DFT results

HfO2 with the monoclinic P21/c structure, Sm acceptors on 12.5% of the cation sublattice, O-site vacancies (3.12%) providing charge compensation, stress-free, Hf28Sm4O62 SQS supercell, one configuration by DFT-PBEsol (remark: not checked against measurements) => energy relative to the polar orthorhombic Pca2_1 phase -28.0 meV per formula unit
Ru(0001), with a full layer of H in fcc hollows, C atom (in CHF; bonded to H and F, and to 2 Ru of the surface) of reacted CF (turned into CHF (with H from the slab, on Ru)), coverage 0.99 per nm² by r2SCAN ΔSCF on r2SCAN+rVV10 geometries (remark: not checked against measurements; other products may be lower) => E_B(C 1s) + Φ(adsorbate-free surface) − E_B(C 1s of C bonded to 4 H in gas-phase CH4) -1.14 eV, initial-state (IS) shift of the C 1s core-electron binding energy from that of C attached to 4 H in gaseous CH4, corrected by adding the adsorbate-free surface's work function 3.59 eV, screening contribution to the C 1s binding energy shift with respect to C bound to 4 H in gaseous CH4, with the work function of the adsorbate-free surface added -4.73 eV